Simulation summary

At the r2SCAN+D3(BJ) level, In3Bi3S2Se2Te5 in Cm shows an electron effective mass of 0.85 electron masses.
According to DFT-LDA, tetragonal Ti₂V₂GeSi in P4mm has a volume of 14.0 Å³ per atom.
According to DFT (PBEsol), monoclinic MgHgSe₂ in P2₁/m has a formation energy of -0.68 eV per atom.
According to r2SCAN meta-GGA, monoclinic Li₂Zn₂AsP in Cm (ε_[100] = +1.2%, uniaxial) has a static dielectric constant of 20.3.
At the mBEEF level, tetragonal CuAl₄Si in I4₁/amd (remark: doubtful: it includes the strain energy of another functional's geometry) shows a formation energy of -0.04 eV per atom.
At the SOGGA level, RbHgInF6 in P312 (remark: doubtful: it includes the strain energy of another functional's geometry) shows a formation energy of -2.21 eV per atom.
According to r2SCAN meta-GGA, MoWAl in I4mm has a resistivity times mean free path, ρλ (in the basal plane) of 11.22 10⁻¹⁶ Ω m² and a resistivity times mean free path, ρλ (along c) of 6.925 10⁻¹⁶ Ω m².
At the HSE06 hybrid DFT level, trigonal InAl₃P₂Sb₂ in P3m1 shows an electron effective mass of 0.22 electron masses.
At the HISS+SOC level, tetragonal Ti₃Ir₂Pt in P4/mmm ((001) in-plane biaxial strain of -2.4%) shows a theoretical band gap of 0.00 eV.
At the DFT (PBEsol) level, tetragonal Sr₃Ca₂Bi₂O₂ in P-4m2 shows a hole mass (harmonic mean over directions) of 0.165 m_e and a highest zone-centre vibration of the computed cell of 395.7 cm⁻¹.
According to r2SCAN+SOC, Y2ZnAl3 in P3m1 (on the lattice of Y2ZnGa3) has a theoretical band gap of 0.00 eV.
According to HSE03, orthorhombic SmNi₂P₂ in Fmmm (under biaxial strain of +3% in the (001) plane, other dimensions fixed) has a theoretical band gap of 0.00 eV.
According to r2SCAN meta-GGA, rhombohedral In₂Al₅As₄Sb₃ in R3m has a formation energy of -0.39 eV per atom.
According to PET-OMat-S (machine-learned potential), Al3B2As5 in R3m (remark: without LO-TO splitting) has a highest zone-center phonon of 657 cm⁻¹.
According to HSE06+D3(BJ), rhombohedral AlGaSnI₆ in R3 (uniaxial [1-100] strain of +1%, laterally clamped) has a theoretical band gap of 2.76 eV.
At the HSE06+D3 level, monoclinic Sc₂InGaS₆ in Pm shows a mean distance from In to its 4 nearest neighbours of 2.447 Å and a mean distance from Ga to its 4 nearest neighbours of 2.299 Å.